Simulation summary

dolomite-type B2MgO6Sn
functional: HSE06 with spin-orbit coupling where it matters, at 300 K
n-type DOS effective mass md* at the HSE06 level: 0.74 m₀

RhPd5 (P4/mmm)
functional: r²SCAN+rVV10
equilibrium crystal shape (ECS) elongation: 1
Wulff shape flatness: 1.03
average surface energy of the equilibrium crystal shape: 2.07 J m⁻²
formation energy of a 5 nm nanoparticle: 0.264 eV atom⁻¹
Wulff shape sphericity Ψ: 0.94

Ca6Li2Tl (Fmmm)
functional: r2SCAN
bulk elastic modulus: 21 GPa

BiMoO4 (Pnna), neutral O-site vacancy (V(O))
functional: r2SCAN
net moment change per monovacancy (ΔM_vac): 0.92 μB

Ga2STe (P3m1)
functional: G₀W₀@r²SCAN
quasi-particle gap from single-shot GW: 1.74 eV

GeOsSc (P-62m)
functional: r2SCAN
formation energy: -0.69 eV atom⁻¹

Lu2O7Sn2 (Fd-3m)
functional: DD-RSH-CAM with spin-orbit coupling
theoretical band-gap energy: 5.61 eV

Cu2Ga2S3Te (C2), neutral S-site vacancy (V(S)), S-rich conditions
functional: r²SCAN+rVV10
defect formation enthalpy ΔHf: 2.68 eV

(201) Mo2NaO8Tm surface (P4/nnc)
functional: r2SCAN
γ_surf: 0.46 J m⁻²

Al2GeMgN4 (Pc)
functional: HSE06
formation energy: -1.05 eV atom⁻¹

AsCaNi (I4_1md)
functional: r2SCAN
shear modulus μ: 43 GPa
Young modulus: 111 GPa

GaO64Sc15Ta16 (C2)
functional: r2SCAN
density ρ: 6.97 g/cm^3
ΔE vs. competing phases: 2 meV per atom
cohesive energy Ec: 7.31 eV atom⁻¹

(111) In2SSn surface (I-42d)
functional: r²SCAN+rVV10
γ_surf: 0.59 J m⁻²

Al7Be8CuN24Si8 (P1)
functional: r2SCAN
bulk elastic modulus: 221 GPa

S2Sc4Se3 (C2/m)
functional: r2SCAN
bulk elastic modulus: 66 GPa

O3Tl2Zr (P2_1/m)
functional: HSE06
theoretical minimum direct energy gap: 2.44 eV